Within r2SCAN molecular dynamics, one impact of a neutral 50 eV Ar atom on H-passivated 2×1 Si(100) surface with each dimer atom capped by a single H (perpendicular incidence, impact site 0.1 Å from the centre of the largest hollow among the top atoms, path missing Si (1.2 Å below the top) by 1.91 Å and Si (2.5 Å below the top) by 0.15 Å, slab temperature 0 K, depth origin at the host's highest atom, increasing downward) (remark: the slab is thin for this impact; one trajectory, not a mean) is found to have a projectile depth after 26.9 fs of 1.12 Å, a projectile depth after 29.2 fs of 1.34 Å, a projectile depth after 120.6 fs of 2.81 Å, a projectile depth after 246 fs of 3.40 Å, a projectile depth after 413.2 fs of 3.71 Å and a projectile depth after 538.6 fs of 3.19 Å.
Within RPBE//rev-vdW-DF2, SiF3I* → SiF3* + I* on Co/Si-terminated CoSi2(110) (remark: the reactant is unbound in this method, so this means little) is found to have an activation energy from the adsorbed reactant of 0.49 eV.
An O atom (in C9H21O3Ti; bonded to C and Ti, and to Hf of the surface; one of 2 alike) of the adsorbed product of the step O-H* + Ti(OiPr)4 → O-Ti(OiPr)3* + iPrOH on hydroxylated monoclinic HfO2 (-111) facet with 2.3 terminal OH and 2.3 μ-OH groups per nm² (0.76 nm⁻² coverage) was studied in r2SCAN ΔSCF on r2SCAN+rVV10 geometries (remark: not checked against measurements; the product may have lower forms), where its core-electron binding-energy shift of O 1s relative to O bonded to C and Ti in Ti(OiPr)4 vapour equals 0.13 eV and its initial-state part of the O 1s shift (relative to O bonded to C and Ti in gaseous Ti(OiPr)4) equals 1.15 eV.
Within HSE06, a Ga vacancy near the SiO2 interface on both polar faces of GaN (GaN side of interface 2, the N-face (000-1) of GaN facing SiO2, 3.9 Å in, 4 N neighbours) (remark: one site in one model; a metastable level; the defect moves or rebonds away from this site; this method missed its lab check; includes rebonding) is found to have a vertical trap level above E_V of GaN, charge state +1 → 0 of 3.07 eV, an ionic relaxation energy in charge state 0 after a vertical transition from charge state +1 of 2.24 eV, a vertical trap level above E_V of GaN, charge state 0 → +1 of 0.17 eV, an ionic relaxation energy in charge state +1 after a vertical transition from charge state 0 of 0.66 eV and a 1D configuration coordinate offset ΔQ, charge states +1/0 of 11.5 amu^½ Å.
cubic AuAl2 intermetallic (Fm-3m) (fluorite, sheared on the (111) plane in the [11-2] direction, all other stresses relaxed to zero) was studied in r²SCAN, where its Cauchy shear stress at 1.4% shear strain equals 0.49 GPa, its Cauchy shear stress at 3.5% shear strain equals 1.32 GPa, its Cauchy shear stress at 7% shear strain equals 2.84 GPa, its Cauchy shear stress at 10.5% shear strain equals 4.50 GPa, its Cauchy shear stress at 14% shear strain equals 6.26 GPa and its Cauchy shear stress at 17.5% shear strain equals 8.14 GPa.
Within rev-vdW-DF2, HCl/Si-terminated TaSi2(10-12) with an Cl precoverage of 9.2 nm⁻² (supercell area of 1.53 nm²) (remark: this method missed its lab check on clean surfaces; the surface itself rearranges; the layer has a lower arrangement that the search missed; may include a further rebuilding of the surface; the layer is metastable) is found to have a chemisorption or physisorption energy (negative if bound) of -0.21 eV and a weakening of adsorption relative to the clean surface (positive if weaker) of 0.03 eV.
The band of the antisymmetric Rh-O stretch of O bonded to C and three Rh (mixed with the skeletal bend at Rh bonded to O and 9 Rh; the higher in wavenumber of 2 such; one mode per cell) at the reacting site before the step OMe* + H* → MeOH (earlier: MeOH dissociates at a bond to H) on uncovered (111) face of rhodium (1.0 nm² surface cell) was studied in rev-vdW-DF2 (remark: not checked against measurements), where its IR intensity per cell from the dynamic dipole normal to the surface equals 0.1 km/mol.
layered hexagonal (held flat) AlN with Ca on 16.7% of the cation sites and Si on 16.7% of the cation sites (clamped to the wurtzite phase's (0001) plane at +2% biaxial strain, one quasi-random Al32Ca8Si8N48 cell) was studied in LDA (remark: not checked against measurements), where its a lattice parameter equals 3.225 Å and its unit-cell parameter c equals 4.414 Å.
A Na atom occupying a Sc lattice site in cubic Sc2O3 (on the 8a site with 6 O neighbours at a mean 2.12 Å) was studied in DD-RSH-CAM (remark: a charge may not be stable; the host's gap may be too wide), where its (-/0) charge transition level above the VBM equals 2.05 eV, its (-/0) charge transition level below the CBM equals 5.22 eV, its (2-/-) charge transition level above the VBM equals 2.12 eV and its (2-/-) charge transition level below the CBM equals 5.16 eV.
The Si-Cl pair (Si on Ru's site and Cl off-centre on a vacant Ru site) in Ru (P63/mmc) (96-site supercell, 3.16 Å apart, on lattice sites 2.65 Å apart, sharing no host neighbours, Cl beside 3 Ru) was studied in r²SCAN, where its d_min(Cl-Ru) equals 2.31 Å and its displacement of Cl from the ideal lattice site equals 0.53 Å.
H2O2/F⁻ oxidation of the Si-Si bond in the silicon cluster model SiH(SiH3)(OH)-SiH3, in water (microsolvated by 3 additional waters, 1 M etchant with its components preassociated, oxidation via a stepwise route) was studied in PBE0-D3(BJ)/SMD//B3LYP-D4 (remark: this method missed its lab check; the change with temperature is unreliable), where its log10(k_Eyring/s⁻¹) per bond at 80 °C with 1 mol/L pre-associated etchant equals 2.3.
Within optB86b-vdW on r2SCAN geometries, In on the Rh site (In_Rh) in cubic RhAl intermetallic (Pm-3m) (chemical potentials bounded by the elemental phases or spontaneous vacancy formation, competing compounds not considered) (remark: not checked against measurements; may not be converged with the cell's size) is found to have a defect formation energy of dissolved In, Rh-rich chemical potentials, bulk In reference of 4.26 eV and a defect formation energy of dissolved In, Al-rich chemical potentials, bulk In reference of 2.53 eV.
An F atom (bonded to 3 La of the surface) of reacted XeF2 (split into Xe (with no bond to the surface) and 2 × F (on La)) on La2O3(0001) (hexagonal, hydroxylated, 10.0 OH/nm²) (0.83 nm⁻² coverage) was studied in r2SCAN ΔSCF on r2SCAN+rVV10 geometries (remark: not checked against measurements; one of several forms of this termination; the surface is metastable, as it has a lower form; other products may be lower; a little less sure, as it converged slowly), where its F 1s core-electron binding energy shift (ΔCEBE) relative to F bound to Xe in an isolated XeF2 molecule equals -3.90 eV and its final-state relaxation contribution to the F 1s chemical shift from fluorine bonded to xenon in the free XeF2 molecule equals -1.16 eV.
Within HISS, Sc on Hf's site near the interface of monoclinic HfO2(001) on amorphous SiO2 (in monoclinic HfO2, 1.1 Å from interface 2, at a 7-O coordinated site) (remark: one site in one model; a metastable level in HSE06; involves a charge at which the stack's own anions bond to each other; the same calculation in HSE06 missed its lab check) is found to have a +1/0 transition energy with respect to the valence-band top of monoclinic HfO2 of 1.88 eV.
Ir on the Sn site (Ir_Sn) in ordered inverse spinel Zn2SnO4 (P4122) was studied in DD-RSH-CAM (remark: spin-orbit coupling matters here, and is left out; less sure for a partly filled d or f shell; the host's gap may be too wide), where its (+/2+) charge transition level above the VBM equals 1.42 eV, its (+/2+) charge transition level below the CBM equals 3.36 eV, its (0/+) charge transition level above the VBM equals 2.44 eV, its (0/+) charge transition level below the CBM equals 2.34 eV, its (-/0) charge transition level above the VBM equals 3.79 eV and its (-/0) charge transition level below the CBM equals 0.99 eV.
Mn on the Al site (Mn_Al) in AlN (aluminum nitride) (charge 0, spin 2, about C3v symmetry, nucleus: N with 1 Mn at 1.91 Å and 3 Al at 1.91 Å, 1.91 Å from the atom with the most spin) was studied in HSE06, where its isotropic ¹⁴N hfcc equals -3.37 MHz, its axial part b of the ¹⁴N hyperfine interaction (A∥ = a_iso + 2b) equals -1.88 MHz, its ¹⁴N nuclear quadrupole coupling constant equals 1.85 MHz, its asymmetry parameter of the electric-field-gradient (EFG) tensor equals 0.00, its N↑ − N↓ in the atom's Voronoi cell equals -0.079 electrons and its s-projected spin magnetization within the atom's PAW sphere equals -0.006 electrons.